* a single P adatom on bare GaN(10-10): r²SCAN+rVV10 (remark: may depend on the cell and k-mesh) d$_{TS}$(ad–N), shortest, lowest-barrier hop 1.81 Å, Δz from the clean surface's topmost atom, at the saddle point of the hop with the lowest activation energy 1.34 Å, Bader partial charge at the lowest-barrier hop's transition state 0.63 e, abs(m$_{s}$) of the adatom from Hirshfeld partitioning, saddle point of the lowest-barrier hop 0.09 μB